Simulation summary

harmonic transition-state theory on rev-vdW-DF2 gives the carbon-depositing step CCC* → C2* + C* on silicon-terminated NiSi2(111) (remark: this method missed its lab check on barriers; the surface itself rearranges) a log₁₀ of the forward rate constant kf (s⁻¹) at 200 °C of -4.0, a log₁₀ of the forward rate constant kf (s⁻¹) at 300 °C of -1.1, a log₁₀ of the forward rate constant kf (s⁻¹) at 400 °C of 1.0 and a log10 of the site-normalized backward rate constant in s⁻¹ at unit coverages, 300 °C of 6.8.
optB88-vdW predicts that NH adsorbed on bare C54-TiSi2(001) (coverage 0.64 per nm², intact) (remark: may include a relaxation of the slab itself; the thin slab distorts; the surface is metastable, as it has a lower form) has a length of the shortest adsorbate-to-surface N-Si bond of 1.84 Å.
PBEsol ΔSCF on r²SCAN+rVV10 geometries gives an F atom (in F5W; bonded to W, and to Hf of the surface; F-W 2.11 Å, F-surface Hf 2.09 Å) of the adsorbed product of the step O-H* + WF6 → O-WF5* + HF on hydroxylated m-HfO2(-111) slab with 2.3 singly coordinated and 2.3 bridge-bonded OH groups per nm² of surface (coverage 0.76 × 10¹⁴ cm⁻²) (remark: its lab check passed, but had no case like this; the product may have lower forms) an EB(F 1s) (adsorbate-free surface E_vac = 0, calibrated to one experimental line) of 690.26 eV.
DFT-PBEsol predicts that the band of the Si-H stretch of SiH bonded to three Si (one mode per cell) at the reacting site after the step H2O(g) → OH* + H* (at the two atoms of one dimer (bare Si and bare Si)) on clean 2×1-reconstructed Si(001) surface (2.4 nm² supercell) (remark: the product may have lower forms) has a harmonic vibrational wavenumber ν̃ of 2096 cm^-1.
r²SCAN+rVV10 gives the etch step (*NH)2(*O)Si(OH) + HCl(g) → (*NH)(*O)SiCl(OH) + *NH2 (HCl breaking the Si-N back bond) on a-Si2N2O (1.7 NH2 nm⁻², 3.4 OH nm⁻², 3.4 NH nm⁻²) (Si center, neighbors before reaction O (1.62 Å), O (1.66 Å), N (1.70 Å) and N (1.73 Å), scission of the 1.73 Å bond, 1.18 nm² cell) (remark: its edge-sharing tetrahedra may be unusually reactive; one patch of a glass that a learned potential made; one site of one small amorphous model; the surface is metastable, as it has a lower form) an outward dipole moment of the cell with the products adsorbed, relative to the unreacted surface of 0.23 e Å.
RPBE//rev-vdW-DF2 predicts that the reaction SiHF3* → SiHF2* + F* on Si-terminated CoSi2(111) has a forward barrier Ea,fwd, referenced to the adsorbed reactant of 1.22 eV and a transition-state level on the energy profile, with the gas-phase reactant as zero of 1.30 eV.
r²SCAN+rVV10 gives an unsupported 6-cation-layer HfO2 (101) slab cleaved from the tetragonal P42/nmc phase (indexed on a 3.6 × 3.6 × 5.2 Å cell, bare, doped with 1 Nb for Hf and 1 N for O per 45 Å² cell, dopants in the second cation layer) (remark: not checked against measurements; the doped film is only metastable) a minimum separation d_min between niobium and nitrogen atoms of 1.89 Å and an average change in bond vectors far from the dopants of 0.02 Å.
PBEsol (partly with r²SCAN force constants) + T-matrix and Boltzmann transport predicts that Cr on Zn's site in ZnInGaO4 (R3m) (ordered model, charge +2, 2 unpaired electrons, no free-carrier scattering, averaged over directions) (remark: the same calculation in r2SCAN missed its lab check on dopants that give free carriers; the defect's scattering is probably a little low; leaves out scattering by the defect's spin or reorientation; the real, disordered material conducts heat much less well) has a phononic thermal conductivity at 300 K with 1 × 10¹⁷ defects per cubic centimeter of 23.2 W/(m K), a κL at 300 K with 1 × 10¹⁸ defects/cm³ of 23.2 W/(m K), a phonon thermal conductivity at 300 K and a defect density of 1 × 10¹⁹ cm⁻³ of 22.7 W/(m K), a phonon thermal conductivity at 300 K and a defect density of 1 × 10²⁰ cm⁻³ of 19.8 W/(m K) and a 300 K lattice thermal conductivity at a defect density of 1E21 cm-3 of 12.4 W/(m K).